{"formula": "OH-terminated disordered RuO2 layer on Ru(0001) at 3.8 OH/nm², modelling native ruthenium oxide", "case": "reaction MoCl5 → MoCl4* + Cl* at a full inhibitor layer of bis(dimethylamino)dimethylsilane (bound by SiMe2(NMe2)2 + H* → SiC4H12N* + C2H7N; 1.9 per nm²), 1.57 nm² cell", "xc": "rev-vdW-DF2//r2SCAN+rVV10", "remark": "not checked against measurements; from a constrained structure, not a true saddle; its electronic state is in doubt; one patch of a glass that a learned potential made; other bonds change too", "ΔETS (vs. separated reactants) [eV]": -1.22, "ΔE‡ shift of the TS level by the inhibitor (inhibited − uninhibited, best site on each) [eV]": 0.53}
{"formula": "hydroxylated rutile SnO2(110), with 4.7 terminal OH and 4.7 bridging OH per nm²", "case": "inhibitor layer of (dimethylamino)trimethylsilane (bound by SiMe3(NMe2) + H* → SiC3H9* + C2H7N), 1.29 nm² cell", "xc": "HSE06-D3(BJ)//r2SCAN+rVV10", "remark": "r2SCAN+rVV10 missed its lab check on layers' densities and losses; this layer may not form", "saturation uptake per unit area, until sites run out or further molecules gain over 0.5 eV less than the first [molecules per nm²]": 2.3}
{"formula": "AlMe2(OiPr) adsorbed on dried amorphous SiO2, with strained, exposed Si and 1.4 free OH per nm²", "case": "coverage 0.69 per nm², reacted: its Al on 1 O, its O on 1 Si, inserted into a surface bond, and in the surface 1 Si-O bond opened", "xc": "ωB97M-V//r2SCAN+rVV10", "remark": "the same calculation in r2SCAN+rVV10 missed its lab check; one small patch, and a learned potential made the glass; counts from the monomer, though the vapour can be largely dimers; the surface is metastable, as it has a lower form; other products may be lower", "reactive adsorption energy E_ads vs. gas-phase adsorbate (more negative = stronger binding) [eV]": -3.65}
{"formula": "Mo-doped Σ3 (112)[1-10] symmetric tilt grain boundary of fcc Rh", "case": "one solute atom per 0.71 nm²", "xc": "RPBE", "remark": "only its sign in r2SCAN was checked against measurements", "free-surface minus interface segregation energy per solute atom (Rice-Wang, negative = embrittling), with the most stable site on either fracture surface [eV]": -0.25}
{"formula": "cubic BAs", "sg": "F-43m", "case": "Sb-on-B substitution (Sb(B)), in the growth that favours it most, with chemical potentials relative to the elements of 0 eV for Sb and -0.24 eV for B", "xc": "r2SCAN with HSE06 band edges", "remark": "not converged with the cell's size; not checked against measurements", "defect formation energy at the valence band maximum (q = +1) [eV]": 4.37, "defect formation energy at the valence band maximum (q = 0) [eV]": 5.78}
{"formula": "SiCl4 adsorbate on a hydroxylated α-Al2O3(0001) surface with a bridging OH coverage of 15.3 per nm²", "case": "coverage 0.73 per nm², intact", "xc": "RPA+rSE@PBEsol//r2SCAN+rVV10", "remark": "not checked against measurements", "adsorption energy, defined as E(adsorbate/surface) − E(surface) − E(free adsorbate) [eV]": -0.41}
{"formula": "rutile TiO2 codoped with 2 In_Ti and 2 Cl_O per 8 f.u.", "case": "lowest arrangement found, stress-free, space group Imma, the ideal rutile cell's axes a ≤ b", "xc": "GGA-PBEsol", "remark": "the same calculation in r2SCAN+rVV10 missed its lab check; undoped rutile TiO2 comes out much too soft", "soft-mode frequency ωs in the a direction [1/cm]": 55, "soft-mode frequency along the b axis [1/cm]": 55, "soft-mode frequency ωs in the c direction [1/cm]": 201, "soft-mode fraction of the ionic dielectric tensor component ε_ion,aa": 0.78, "b-axis soft-mode contribution normalized to the b-axis ionic dielectric constant": 0.78, "soft-mode share of the c-axis lattice permittivity": 0.19}
{"formula": "β-Si3N4(0001) with 6.0 NH2 and 6.0 NH per nm²", "case": "reaction N-SiCl3* + N2H4 → N-SiCl2(NHNH2)* + HCl (co-reactant's ligand exchange; following N-H* + SiCl4 → N-SiCl3* + HCl; the grafted Si is bonded to one NH of the surface), 1.50 nm² cell", "xc": "HSE06-D3(BJ)//r2SCAN+rVV10", "remark": "r2SCAN+rVV10 missed its lab check on barriers; other bonds change too", "barrier for the back reaction of the adsorbed products [eV]": 0.92, "overall activation energy, largest rise from any state to a later one, with desorption included [eV]": 1.19}
{"formula": "wurtzite AlN with Er on 4.17% of the cation sites", "case": "stress-free, one quasi-random Al46Er2N48 cell", "xc": "HSE", "remark": "the same calculation in r2SCAN+rVV10 missed its lab check", "thickness coupling coefficient kt² [%]": 7.9}
{"formula": "formation of the Al(SH)⁺/SH⁻ ion pair in electron collisions with free Al(SH)2 molecules", "xc": "B2GP-PLYP-D3(BJ)//ωB97X-D3(BJ)", "remark": "not checked against measurements", "thermochemical threshold Eth(0 K) [eV]": 8.56}
{"formula": "Ca/Ta co-substituted Pca2₁ ZrO2 (Ca on 3.12% of cation sites, Ta on 6.25% of cation sites)", "case": "stress-free, one quasi-random Zr29Ta2CaO64 cell, uniform polarization reversal with oxygen crossing the cation planes, through Pbcm", "xc": "LDA", "remark": "the same calculation in r2SCAN+rVV10 missed its lab check; real films switch at far lower fields", "intrinsic coercive field for forward switching, from the steepest slope of the energy path [MV/cm]": 15.2, "Ec (intrinsic, max. path slope, backward) [MV/cm]": 15.2}
{"formula": "antiparallel bilayer HfSe2 halfway between the AbC AcB and AbC BaC stackings", "case": "at -2% biaxial strain, sites lettered from the bottom, anions in capitals", "xc": "HSE06-D3(BJ) on r2SCAN+rVV10 geometries", "remark": "not checked against measurements; sensitive to the layer spacing, which this method didn't relax", "total energy relative to the AbC AcB stacking [meV per unit cell]": 18.75}
{"formula": "one In atom on free-standing monolayer 1H-MoSe2 with O in place of one Se of the upper face", "case": "where it lands from above", "xc": "r2SCAN+rVV10", "Bader charge of In [e]": 0.79, "shortest indium–oxygen distance [Å]": 2.24}
{"formula": "2×1-reconstructed (100) face of silicon with each row consisting of identically oriented OH–Si–Si–H dimers", "case": "band of the symmetric C-H stretch of CH2 bonded to C and N (the higher in wavenumber of 2 such; one mode per cell) at the reacting site after the step O-H* + Hf(NEtMe)4 → O-Hf(NEtMe)3* + HNEtMe, 1.2 nm² cell", "xc": "rev-vdW-DF2", "remark": "not checked against measurements; the product may have lower forms", "infrared intensity per cell for polarization perpendicular to the surface [km/mol]": 6.4}
{"formula": "bare (0001)-oriented ruthenium surface", "case": "reacted SiBr4 (split into BrSi (on Ru) and 3 × Br (on Ru)), coverage 0.99 per nm²", "xc": "r2SCAN on r2SCAN+rVV10 geometries", "remark": "other products may be lower", "work function after adsorption [eV]": 4.88}
{"formula": "cubic Ge", "sg": "Fd-3m", "case": "substitutional Sn solute on the Ge site at a coherent (111) twin boundary, charge 0", "xc": "r2SCAN (VASP)", "relaxation volume far from the fault [Å³]": 10.8}
{"formula": "[Ga(C4H4O6)(H2O)4]+ in aqueous media", "case": "octahedral, singlet, ligand bound by 1 alcohol O and 1 carboxyl O, protonated at alcohol O and carboxyl O; ligand, in any protonation state: L-tartrate", "xc": "ωB97M-V/SMD//B3LYP-D4 with no outer waters", "Wiberg bond order from Ga to the ligand's alcohol O": 0.57, "Wiberg bond index (WBI) for Ga–O(carboxyl)": 0.46, "smallest WBI between Ga and a coordinated water molecule": 0.35, "largest Wiberg index between gallium and any aqua ligand": 0.37}
{"formula": "Mn at the Σ7 (321)[-111] symmetric tilt grain boundary in fcc Ir", "case": "substituting for Ir, 3.62 solute atoms per nm²", "xc": "LDA", "Mn impurity moment [μB]": 2.52}
{"formula": "ZB GaAs", "case": "Au-on-Ga substitution (Au(Ga)), with the pure elements as reservoirs", "xc": "HSE", "remark": "not checked against measurements", "formation energy (EF = Eg/2) [eV]": 2.25, "most stable charge state with the Fermi level at midgap [e]": -1, "defect formation energy at the valence band maximum (q = 0) [eV]": 2.41, "defect formation energy at the valence band maximum (q = -1) [eV]": 2.92, "defect formation energy at the valence band maximum (q = -2) [eV]": 3.73}
{"formula": "V_O near the a-SiO2/a-InGaZnO4 interface", "case": "0.8 Å into the amorphous InGaZnO4 from interface 1, total charge +2, reaction: among the atoms of H in the O vacancy + H on a nearby anion, a step that breaks In-O, Zn-O, Zn-O, O-H and Si-H and forms Ga-O, In-O, Zn-O, O-H and Si-H", "xc": "r²SCAN", "remark": "one path at one site in one model; the reactants have a lower arrangement; not checked against measurements", "total-energy change from initial to final state [eV]": -0.61}
{"formula": "amorphous InGaZnO4", "case": "In atom (bonded to 5 O; 3.86 Å from the defect) at interstitial H (charge -1; as H on metal; nearest metals Zn at 1.7 Å, In at 1.9 Å, Zn at 2.7 Å, In at 2.9 Å and Ga at 3.3 Å)", "xc": "r²SCAN", "remark": "not checked against measurements; a learned potential made the glass; usually not the lowest form at this charge; includes a lasting rearrangement of the glass; without the cell's charged background, about 0.2 eV higher per unit of positive charge; with the core hole its sign may differ", "In 1s binding energy shift in the initial-state approximation, relative to the In mean in the pristine film [eV]": 0.30, "initial-state In 1s core-level shift (CLS) from the same atom's binding energy in the pristine structure [eV]": -0.12}
{"formula": "V_O centre in the near-interface region of the SiO2/4H-SiC(11-20) system", "case": "1.7 Å into the amorphous SiO2 from interface 2, at a site bonded to 2 Si", "xc": "HSE", "remark": "one site in one model; the defect moves or rebonds away from this site", "integrated spin density in charge state +1 [μB]": 1, "shortest Si-Si distance across the vacancy in charge state +1 [Å]": 3.50, "maximum on-site spin moment from Hirshfeld partitioning, on Si, charge state +1 [μB]": 0.54}
{"formula": "isolated Ti atom on free-standing monolayer 1H-MoS2 containing a tilt grain boundary of misorientation angle 21.8° made of 5- and 7-membered rings with S-S homoelemental bonds", "xc": "rev-vdW-DF2 on r2SCAN+rVV10 geometries", "remark": "the same calculation in r2SCAN+rVV10 missed its lab check", "binding strength at the deepest site, measured from the isolated atom (positive if bound) [eV]": 7.43, "energy relative to an adatom on the pristine sheet at its deepest site [eV]": -4.71}
{"formula": "reaction [NbOF3(H2O)2] + HF ⇌ [NbF4(OH)(H2O)] + H2O in aqueous solution", "xc": "r2SCAN-D4/SMD//B3LYP-D4 with no outer waters", "remark": "not checked against measurements, and ωB97M-V/SMD's mean absolute error on binding constants is 8.1 log units", "logarithmic equilibrium constant log K at 25 °C": 3.8}
{"formula": "fluorite-type Al2Pt", "xc": "r²SCAN", "remark": "not checked against measurements", "ballistic-limit conductance per cross-sectional area, current crossing the (001) plane [×10¹⁵ S/m²]": 0.926, "ballistic-limit conductance per cross-sectional area, current crossing the (110) plane [×10¹⁵ S/m²]": 0.898, "ballistic-limit conductance per cross-sectional area, current crossing the (111) plane [×10¹⁵ S/m²]": 0.928, "average Sharvin conductance per unit area over all plane orientations [×10¹⁵ S/m²]": 0.917}
{"formula": "a single Ru adatom on W(110) with Sb in a quarter of its top layer", "xc": "transition-state theory on RPBE with r2SCAN+rVV10's prefactor", "remark": "not checked against measurements; the adatom is metastable, as it's lower once it enters or rearranges the surface; the adatom is partly embedded, or the surface buckles under it; the added element's arrangement is assumed", "hopping rate per path in the second easiest direction at 25 °C [s⁻¹]": 8.4e-09, "hopping rate per path in the second easiest direction at 100 °C [s⁻¹]": 0.00011, "hopping rate per path in the second easiest direction at 250 °C [s⁻¹]": 5.5, "hopping rate per path in the second easiest direction at 400 °C [s⁻¹]": 2200}
{"formula": "SiMe4 adsorbed on hydroxylated bixbyite Y2O3(111), with 3.1 bridging OH per nm²", "case": "coverage 0.52 per nm², intact", "xc": "r2SCAN+rVV10", "remark": "not checked against measurements", "adsorption energy, defined as E(adsorbate/surface) − E(surface) − E(free adsorbate) [eV]": -0.58}
{"formula": "tetragonal (P42/nmc) HfO2 with Ba on 3.12% of the cation sites and compensating vacancies on 1.56% of the O sites", "case": "stress-free, one quasi-random Hf31BaO63 cell", "xc": "r²SCAN", "remark": "the same calculation in r2SCAN+rVV10 missed its lab check; the tetragonal cell is distorted, and is tetragonal only on average", "average low-frequency dielectric constant at constant strain": 35.2, "minimum principal value of the static relative permittivity tensor at fixed strain": 27.3, "intermediate principal clamped static permittivity ε^S": 32.9, "largest principal static dielectric constant at fixed strain": 45.6}
{"formula": "zinc blende AlN with Ca on 4.17% of the cation sites and V on 2.08% of the cation sites", "case": "stress-free, one quasi-random Al45Ca2VN48 cell", "xc": "r²SCAN", "remark": "not checked against measurements", "total energy relative to the wurtzite structure [meV per formula unit]": 66.0}
{"formula": "amorphous In-Ga-O with In:Ga = 1:5", "case": "H atom (neighbours Ga at 1.60 Å (which has 4 O); nearest O at 2.48 and 2.54 Å) at interstitial H (charge -1; as H on metal; nearest metals Ga at 1.6 Å, In at 2.5 Å, Ga at 3.0 Å, Ga at 3.2 Å and Ga at 3.5 Å)", "xc": "HSE06 on r2SCAN geometries", "remark": "such values missed their lab check, which had only other elements; a learned potential made the glass; usually not the lowest form at this charge", "²H quadrupole coupling constant C_Q [MHz]": 0.064, "EFG asymmetry parameter η": 0.25}
{"formula": "the reaction cyclo[CH2CH2CH2CHCH]* → cyclo[CH2CH2CHCHCH]* + H* on Al/Ni-terminated NiAl(110)", "xc": "RPBE//rev-vdW-DF2", "transition-state level on the energy profile, with the gas-phase reactant as zero [eV]": 1.71}
{"formula": "slab model of the orthorhombic Pca21 ZrO2 (110) surface (free-standing, 6 cation layers)", "case": "polar axis c, bare", "xc": "r2SCAN+rVV10", "remark": "not checked against measurements", "surface energy γ (mean of both faces) [J/m²]": 1.87, "relative energy ΔE referenced to monoclinic P21/c bulk [meV per cation]": 756.9, "relative energy of the parent bulk polymorph, referenced to bulk monoclinic P21/c [meV per cation]": 34.8, "vacuum-level difference ΔE_vac between the two sides (absolute value) [eV]": 0.00}